DFT (r2SCAN) predicts that Cu at the Σ11 (113) symmetric tilt grain boundary about [1$\bar{1}$0] in bcc Mo (one solute per 0.99 nm² of GB, occupying the Mo site that is most compressed) (remark: this method missed its lab check) has a segregation energy from a substitutional site in bulk Mo (negative if bound) of -1.09 eV.